Simulation summary

Crystal	Symmetry	Method	Formation energy from the elements [eV per atom]
Hf₃Pd₂Al₇	No. 166	r²SCAN	-0.6
Ni₄Pd₅Pt₂	No. 12	r²SCAN	0.0
HfCuZn₁₁	No. 12	r²SCAN	-0.1
Rh₂InTe	No. 14	r²SCAN	-0.4
Tl₂SnVF₆	No. 59	r2SCAN+U	-2.4
AgPtPuO₆	No. 163	r²SCAN	-1.3
ZrTaAlC	P-6m2	r²SCAN	-0.7
Mg4Pd3Au2	C2/m	r²SCAN	-0.6